Simulation summary

According to DFT (LDA), the (110) facet of fcc gold (5.7 Å film) has a surface formation energy of 1.40 J m-2. Experimentally, Au (Fm-3m) has a mean surface energy of 1.37 J/m² (measurement temperature uncertain). According to DFT-PBE, the (110) facet of body-centered cubic molybdenum (6.7 Å film) has a surface formation energy of 2.94 J m-2. When Mo (Im-3m) is measured, the mean surface energy is 1.96 J/m² (at melting point).